According to r²SCAN, orthorhombic Sc4PS2 [Cmcm] has a 3d-projected electron count per Sc site in the occupied bands of 2.0, an occupied Sc 3d band center relative to the Fermi level of -2.55 eV, a 3p-projected electron count per P site in the occupied bands of 4.1, an occupied P 3p band center relative to the Fermi level of -3.56 eV, a 3p-projected electron count per S site in the occupied bands of 4.7 and an occupied S 3p band center relative to the Fermi level of -5.58 eV.

At the r²SCAN level, orthorhombic La2MnRh2 [Immm] shows a 4d-projected electron count per Rh site in the occupied bands of 8.4 and an occupied Rh 4d band center relative to the Fermi level of -2.42 eV.

According to r2SCAN+U, Y3Ga3V2O12 [C2/c] has a 3d-projected electron count per V site in the occupied bands of 3.1, a VBM-referenced center of mass of the occupied V 3d partial DOS of -2.11 eV, a 2p-projected electron count per O site in the occupied bands of 5.0 and a VBM-referenced center of mass of the occupied O 2p partial DOS of -4.00 eV.

According to r2SCAN+rVV10, orthorhombic La4NTeSe2 [Cmcm] has a 5d-projected electron count per La site in the occupied bands of 1.8, an occupied La 5d band center relative to the Fermi level of -2.81 eV, a 4f-projected electron count per La site in the occupied bands of 0.2, an occupied La 4f band center relative to the Fermi level of -2.57 eV, a 2p-projected electron count per N site in the occupied bands of 3.8 and an occupied N 2p band center relative to the Fermi level of -3.00 eV.

At the r²SCAN level, orthorhombic La4GaSn3 [Pmm2] shows a 4p-projected electron count per Ga site in the occupied bands of 2.2, an occupied Ga 4p band center relative to the Fermi level of -1.61 eV, a 5s-projected electron count per Sn site in the occupied bands of 1.3, an occupied Sn 5s band center relative to the Fermi level of -7.35 eV, a 5p-projected electron count per Sn site in the occupied bands of 2.8 and an occupied Sn 5p band center relative to the Fermi level of -2.10 eV.

At the r2SCAN+U level, triclinic K4SmNp3O12 [P-1] shows a 3p-projected electron count per K site in the occupied bands of 6.0, a VBM-referenced center of mass of the occupied K 3p partial DOS of -12.82 eV, a 5d-projected electron count per Sm site in the occupied bands of 1.2, a VBM-referenced center of mass of the occupied Sm 5d partial DOS of -3.57 eV, a 6d-projected electron count per Np site in the occupied bands of 1.6 and a VBM-referenced center of mass of the occupied Np 6d partial DOS of -3.85 eV.

According to r²SCAN, tetragonal La8GaGe5 [I-4] has a 4p-projected electron count per Ga site in the occupied bands of 2.2, an occupied Ga 4p band center relative to the Fermi level of -0.77 eV, a 4s-projected electron count per Ge site in the occupied bands of 1.4, an occupied Ge 4s band center relative to the Fermi level of -7.47 eV, a 4p-projected electron count per Ge site in the occupied bands of 3.0 and an occupied Ge 4p band center relative to the Fermi level of -1.30 eV.

According to r²SCAN, tetragonal LaYGa6 [P4/mmm] has a 4s-projected electron count per Ga site in the occupied bands of 1.2, an occupied Ga 4s band center relative to the Fermi level of -5.76 eV, a 4p-projected electron count per Ga site in the occupied bands of 1.8 and an occupied Ga 4p band center relative to the Fermi level of -2.91 eV.

According to r²SCAN, tetragonal YRuGe [I4/mmm] has a 4d-projected electron count per Y site in the occupied bands of 2.0, an occupied Y 4d band center relative to the Fermi level of -2.32 eV, a 4d-projected electron count per Ru site in the occupied bands of 7.4, an occupied Ru 4d band center relative to the Fermi level of -2.24 eV, a 4s-projected electron count per Ge site in the occupied bands of 1.3 and an occupied Ge 4s band center relative to the Fermi level of -8.93 eV.

According to r²SCAN, orthorhombic Sc11Ga4Al9 [Cmmm] has a 3p-projected electron count per Al site in the occupied bands of 2.3 and an occupied Al 3p band center relative to the Fermi level of -2.82 eV.

At the r2SCAN+rVV10 level, triclinic HgIn2Te3Se [P1] shows a 5d-projected electron count per Hg site in the occupied bands of 10, a VBM-referenced center of mass of the occupied Hg 5d partial DOS of -6.74 eV, a 5s-projected electron count per In site in the occupied bands of 1.1, a VBM-referenced center of mass of the occupied In 5s partial DOS of -5.93 eV, a 5p-projected electron count per In site in the occupied bands of 1.7 and a 5s-projected electron count per Te site in the occupied bands of 1.8.

At the r2SCAN+U level, Sc2VMoO6 [R3] shows a 3d-projected electron count per Sc site in the occupied bands of 1.2, a VBM-referenced center of mass of the occupied Sc 3d partial DOS of -4.38 eV, a 3d-projected electron count per V site in the occupied bands of 3.1, a VBM-referenced center of mass of the occupied V 3d partial DOS of -2.14 eV, a 4d-projected electron count per Mo site in the occupied bands of 4.1 and a VBM-referenced center of mass of the occupied Mo 4d partial DOS of -3.05 eV.

According to r2SCAN+rVV10, orthorhombic C14H12Ag2N8S2 [Aea2] has a 4d-projected electron count per Ag site in the occupied bands of 9.9, a VBM-referenced center of mass of the occupied Ag 4d partial DOS of -2.39 eV, a 2p-projected electron count per C site in the occupied bands of 2.5, a VBM-referenced center of mass of the occupied C 2p partial DOS of -5.54 eV, a 2p-projected electron count per N site in the occupied bands of 3.4 and a VBM-referenced center of mass of the occupied N 2p partial DOS of -4.31 eV.

According to r2SCAN+rVV10, Sr4InSnN2 [Amm2] has a 5s-projected electron count per In site in the occupied bands of 1.5, an occupied In 5s band center relative to the Fermi level of -5.05 eV, a 5p-projected electron count per In site in the occupied bands of 2.2, an occupied In 5p band center relative to the Fermi level of -1.74 eV, a 5s-projected electron count per Sn site in the occupied bands of 1.6 and an occupied Sn 5s band center relative to the Fermi level of -6.98 eV.

At the r2SCAN+U level, Cr3O8 [Pnnm] shows a 3d-projected electron count per Cr site in the occupied bands of 3.9, a VBM-referenced center of mass of the occupied Cr 3d partial DOS of -4.08 eV, a 2p-projected electron count per O site in the occupied bands of 4.6 and a VBM-referenced center of mass of the occupied O 2p partial DOS of -3.00 eV.

According to r²SCAN, rhombohedral Mg3Cu8Ge [R3m] has a 3d-projected electron count per Cu site in the occupied bands of 9.8, an occupied Cu 3d band center relative to the Fermi level of -3.11 eV, a 4s-projected electron count per Ge site in the occupied bands of 1.8, an occupied Ge 4s band center relative to the Fermi level of -8.19 eV, a 4p-projected electron count per Ge site in the occupied bands of 3.6 and an occupied Ge 4p band center relative to the Fermi level of -3.37 eV.

According to r²SCAN, tetragonal Ac2MgGeO6 [P4/mmm] has a 4p-projected electron count per Ge site in the occupied bands of 0.9, a VBM-referenced center of mass of the occupied Ge 4p partial DOS of -4.60 eV, a 2p-projected electron count per O site in the occupied bands of 4.9 and a VBM-referenced center of mass of the occupied O 2p partial DOS of -2.06 eV.

At the r2SCAN+U level, monoclinic Li3Ni4O8 [C2/m] shows a 3d-projected electron count per Ni site in the occupied bands of 8.0, a VBM-referenced center of mass of the occupied Ni 3d partial DOS of -3.94 eV, a 2p-projected electron count per O site in the occupied bands of 5.0 and a VBM-referenced center of mass of the occupied O 2p partial DOS of -3.61 eV.

According to r²SCAN, Ac2MgHfO6 [P21/c] has a 2p-projected electron count per O site in the occupied bands of 4.9 and a VBM-referenced center of mass of the occupied O 2p partial DOS of -1.60 eV.

According to r²SCAN, tetragonal Mg3Pd2In [P4/mmm] has a 4d-projected electron count per Pd site in the occupied bands of 9.7, an occupied Pd 4d band center relative to the Fermi level of -3.28 eV, a 5s-projected electron count per In site in the occupied bands of 1.4, an occupied In 5s band center relative to the Fermi level of -5.54 eV, a 5p-projected electron count per In site in the occupied bands of 2.8 and an occupied In 5p band center relative to the Fermi level of -3.03 eV.

According to r²SCAN, tetragonal La2RuRh3P4 [P-4m2] has a 5d-projected electron count per La site in the occupied bands of 2.3, an occupied La 5d band center relative to the Fermi level of -3.14 eV, a 4f-projected electron count per La site in the occupied bands of 0.2, an occupied La 4f band center relative to the Fermi level of -2.24 eV, a 4d-projected electron count per Ru site in the occupied bands of 7.4 and an occupied Ru 4d band center relative to the Fermi level of -2.78 eV.

At the r2SCAN+U level, monoclinic K2PbPuCl8 [P2/m] shows a 5f-projected electron count per Pu site in the occupied bands of 4.8, a VBM-referenced center of mass of the occupied Pu 5f partial DOS of -2.55 eV, a 3p-projected electron count per Cl site in the occupied bands of 5.5 and a VBM-referenced center of mass of the occupied Cl 3p partial DOS of -2.01 eV.

At the r2SCAN+rVV10 level, trigonal La2H2ICl3 [P3m1] shows a 5d-projected electron count per La site in the occupied bands of 1.8, a 4f-projected electron count per La site in the occupied bands of 0.2, a VBM-referenced center of mass of the occupied La 4f partial DOS of -1.53 eV, a 1s-projected electron count per H site in the occupied bands of 1.1, a VBM-referenced center of mass of the occupied H 1s partial DOS of -1.59 eV and a 5p-projected electron count per I site in the occupied bands of 5.2.

According to r2SCAN+rVV10, Rb4Au2SbP [Amm2] has a 4p-projected electron count per Rb site in the occupied bands of 6.0, a VBM-referenced center of mass of the occupied Rb 4p partial DOS of -12.29 eV, a 5d-projected electron count per Au site in the occupied bands of 9.7, a VBM-referenced center of mass of the occupied Au 5d partial DOS of -3.92 eV, a 5s-projected electron count per Sb site in the occupied bands of 1.7 and a VBM-referenced center of mass of the occupied Sb 5s partial DOS of -8.54 eV.

According to r²SCAN, Ta2MoSi2 [P4/mbm] has a 5d-projected electron count per Ta site in the occupied bands of 4.2, an occupied Ta 5d band center relative to the Fermi level of -3.28 eV, a 4d-projected electron count per Mo site in the occupied bands of 5.4, an occupied Mo 4d band center relative to the Fermi level of -2.74 eV, a 3p-projected electron count per Si site in the occupied bands of 2.8 and an occupied Si 3p band center relative to the Fermi level of -4.66 eV.

At the r²SCAN level, rhombohedral Ba3Sr2In2 [R-3m] shows a 5p-projected electron count per Ba site in the occupied bands of 6.0, an occupied Ba 5p band center relative to the Fermi level of -14.45 eV, a 5s-projected electron count per In site in the occupied bands of 1.6, an occupied In 5s band center relative to the Fermi level of -4.79 eV, a 5p-projected electron count per In site in the occupied bands of 3.7 and an occupied In 5p band center relative to the Fermi level of -0.70 eV.

According to r²SCAN, orthorhombic Mg2GaNbN4 [Pmn21] has a 2p-projected electron count per N site in the occupied bands of 4.5 and a VBM-referenced center of mass of the occupied N 2p partial DOS of -1.78 eV.

According to r²SCAN, trigonal Ba3YZr2O9 [P-3m1] has a 2p-projected electron count per O site in the occupied bands of 5.0 and an occupied O 2p band center relative to the Fermi level of -1.45 eV.

According to r2SCAN+rVV10, Cs2RbPb2I7 [I4/mmm] has a 5p-projected electron count per Cs site in the occupied bands of 6.0, a VBM-referenced center of mass of the occupied Cs 5p partial DOS of -8.14 eV, a 4p-projected electron count per Rb site in the occupied bands of 6.0, a VBM-referenced center of mass of the occupied Rb 4p partial DOS of -11.09 eV, a 6s-projected electron count per Pb site in the occupied bands of 2.0 and a VBM-referenced center of mass of the occupied Pb 6s partial DOS of -7.13 eV.

According to r2SCAN+U, weberite-type Ag2CoGaF7 has a 4p-projected electron count per Ga site in the occupied bands of 0.5, a VBM-referenced center of mass of the occupied Ga 4p partial DOS of -5.70 eV, a 2p-projected electron count per F site in the occupied bands of 5.7 and a VBM-referenced center of mass of the occupied F 2p partial DOS of -4.36 eV.

According to r²SCAN, rhombohedral Ba2Pd6InP [R-3m] has a 5p-projected electron count per Ba site in the occupied bands of 6.0, an occupied Ba 5p band center relative to the Fermi level of -13.55 eV, a 4d-projected electron count per Pd site in the occupied bands of 9.4, an occupied Pd 4d band center relative to the Fermi level of -2.56 eV, a 5s-projected electron count per In site in the occupied bands of 1.3 and an occupied In 5s band center relative to the Fermi level of -6.02 eV.

At the r²SCAN level, LaRuIrP2 [P4/nmm] shows a 5d-projected electron count per Ir site in the occupied bands of 7.9, an occupied Ir 5d band center relative to the Fermi level of -3.59 eV, a 3p-projected electron count per P site in the occupied bands of 3.4 and an occupied P 3p band center relative to the Fermi level of -4.82 eV.